Computed values

VTi2C3(10-10) surface [No. 194] by PBEsol → surface energy 2.50 J m⁻²
CdMg11O12 [No. 164], temperature: 300 by Boltzmann equation in r2SCAN → isotropic average of the lattice thermal conductivity tensor at 300 K (Boltzmann transport, r2SCAN meta-GGA) 18.39 W m-1 K-1, lattice thermal conductivity along the least conductive direction at 300 K (r2SCAN) 10.23 W m-1 K-1, lattice thermal conductivity anisotropy κ_max/κ_min at 300 K (r2SCAN) 2.2, mean relative phonon linewidth at 300 K (r2SCAN) 1.0 %, wave-like tunneling fraction of the lattice thermal conductivity at 300 K from the Boltzmann transport equation with r2SCAN 7.31 %
BiMnGeO5 [Pbam] by r2SCAN+U → net magnetic moment μ 0.00 μB per atom
AgLaTe2 [No. 14] by HSE06 → computed lowest direct bandgap 1.37 eV, mass density 6.89 g/cc
PbSb2O6-type strontium metaantimonate by r2SCAN+rVV10 → net magnetic moment μ 0.00 μB per atom
Os3PaB(11-20) surface [No. 187] by r2SCAN+rVV10 → electron work function 4.44 eV
Y4ON3 [No. 221] by r²SCAN → reflectivity difference ΔR between polarisations at λ = 633 nm 0 points, imaginary part of the interband dielectric function averaged over 800–2500 nm 2.9, average 700–1350 nm optical absorption per particle volume for a small spherical nanoparticle in water 37.8 μm² per μm³, average 400–700 nm optical absorption per particle volume for a small spherical nanoparticle in water 6.2 μm² per μm³
CuYbO2 [No. 166] by r2SCAN+U → computed band gap with SOC 0.19 eV
AlGaNb2Ti4H2(110) surface [No. 5] by r²SCAN → surface energy 2.10 J m⁻²
Mg3HgTe4 [P-43m], temperature: 300 by Boltzmann equation in r2SCAN+rVV10 → isotropic average of the lattice thermal conductivity tensor at 300 K (Boltzmann transport, r2SCAN meta-GGA) 2.23 W m-1 K-1, 300 K lattice thermal conductivity (LTC) in the lowest-κ direction from r2SCAN Boltzmann transport calculations 2.23 W m-1 K-1, ratio of maximum to minimum directional lattice thermal conductivity at 300 K from the Boltzmann transport equation with the r2SCAN functional 1.00, mode-averaged phonon linewidth normalized by frequency at 300 K in r2SCAN with van der Waals corrections 1.9 %, wave-like tunneling fraction of the lattice thermal conductivity at 300 K from the Boltzmann transport equation with r2SCAN 3.88 %
CdIn [R-3m] by r2SCAN+rVV10 → cell volume per atom 23.6 Å^3/atom
Y2ScCS2 [P63/mmc] by PBEsol (remark: the magnetic order is undecided) → net magnetic moment μ 0.03 μB per atom